Simulation summary

1. ZnAuAl₂Ba (I4mm, no. 107): vdW-DF-cx (remark: doubtful: it includes the strain energy of another functional's geometry) E_f -0.4 eV per atom
2. VTaNb₂C₄ (R3̄m, no. 166): SG4 E_f -0.6 eV per atom